W3Mo [Pmm2] by r²SCAN -> intrinsic resistivity at 300 K 14 μΩ·cm